Computed values

Calculations on Cs2GeI4Cl2 [I4/mmm] with r2SCAN+rVV10 yield a density of 4.45 g/cm3, a decomposition energy ΔE_d (compound minus competing phases) of 53 meV/atom and a cohesive energy per atom of 2.73 eV per atom.

Calculations on hexagonal FePd3 [P6_3/mmc] with r²SCAN yield a frozen-geometry energy gain of ferromagnetic over antiparallel order of 84.9 meV per magnetic atom, a change in E_AFM − E_FM per 1% volume expansion of -2.04 meV per magnetic atom, a relative volume difference between parallel and antiparallel spin alignments (parallel minus antiparallel) of -0.31 % and a ratio of local moment magnitudes in the ferromagnetic state to those in the antiferromagnetic state of 1.09.

With r2SCANh, we obtain for ellisite (Tl3AsS3) a calculated direct gap E_g^dir of 1.92 eV, a calculated energy gap including spin-orbit interaction of 1.75 eV, a density of 6.68 g/cm3 and a decomposition energy ΔE_d (compound minus competing phases) of 5 meV/atom. When it is measured, the density is 7.18 g/cm³ (ellisite, calculated from X-ray cell).

Calculations on tetragonal Cs2Pt2B [I4/mmm] with r²SCAN yield a formation energy of 0.19 eV per atom.

Calculations on trigonal SrAl2C2 [P-3m1] with HSE yield a net magnetization of 0.00 μB per atom.

Calculations on trigonal YCuTe2 [P3m1] with r²SCAN yield a formation energy of -1.06 eV per atom.

With r2SCAN+rVV10, we obtain for rhombohedral LuSiSe3 [R-3] a density of 5.68 g/cm3 and a cohesive energy per atom of 4.77 eV per atom.

Calculations on orthorhombic Co2CrBr6 [Pnnm] with a study of an altermagnet's splitting in HSE06 (with r2SCAN+U+rVV10's k-mesh correction) yield a mean altermagnetic spin-splitting energy calculated with the HSE06 hybrid functional of 0.128 eV.

With r²SCAN, we obtain for monoclinic Mg3SiS4I2 [C2] a density of 2.95 g/cm3 and a cohesive energy per atom of 3.60 eV per atom.

With PET-MAD, in a cluster expansion on structures that the potential relaxed and DFT didn't, we obtain for NaLaRuH6 [F-43m] (pair: La Na) an order–disorder T_c (MLIP cluster expansion) of 2803 K, a temperature of complete disorder from a cluster expansion fitted to a machine-learned potential of 2875 K, a proportion of antisites at 1000 K predicted by a cluster expansion of machine learning interatomic potential energies of 0.0 % and an ordering energy from an MLIP-based cluster expansion of 49 meV/atom.

With r2SCAN+U, we obtain for tetragonal Ra2VSi2O7Br [P4bm] a net magnetization of 0.00 μB per atom.

Calculations on tetragonal Cs2MnSnTe4 [I-42m] with r²SCAN yield a density of 4.95 g/cm3, a decomposition energy ΔE_d (compound minus competing phases) of 16 meV/atom and a cohesive energy per atom of 2.94 eV per atom.

With r2SCAN+U, we obtain for Fe2Cr3O8 [C2/m] an atomic volume of 11.1 Å^3/atom.

With PBEsol+DMFT at 600 K with a fixed double counting, paramagnetic, we obtain for orthorhombic SmMnCoSiC [Cmc2_1] (remark: 4f levels left out; 4f moments left out) a charge gap of the paramagnetic DMFT solution of 0.0 eV, a DMFT quasiparticle mass enhancement m*/m_b of 2.1, a DMFT-calculated electronic heat capacity coefficient per f.u. of 28.6 mJ/(mol K²), an instantaneous local moment from dynamical mean-field theory of 2.30 Bohr magnetons and a long-time μ_loc (DMFT) of 1.2 Bohr magnetons.

With r2SCAN+rVV10, we obtain for orthorhombic RbVSe2 [Fddd] a formation energy of -1.14 eV per atom.

With r²SCAN, we obtain for orthorhombic uranic oxide [C222_1] (no spin) a formation energy of -3.17 eV per atom. Measurements on UO3 (γ) find a formation enthalpy of -1223.8 kJ/mol (298.15 K).